DFT results

| formula | system | functional | remark | initial-state average ICOHP of the back bonds to Hf left unbroken, for surface O that gains 1 added H neighbors [eV] | mean ICOHP of remaining oxygen–hafnium back bonds after the modification at surface O attached to 1 added H [eV] |
|---|---|---|---|---|---|
| otherwise bare amorphous HfO<sub>2</sub> slab carrying 2.5 adsorbed HBr per nm² | 1.20 nm² cell | r2SCAN+rVV10 | a rebuilt layer, which a real surface needn't reach; from a provisional projection; one patch of a glass that a learned potential made | -6.85 | -4.37 |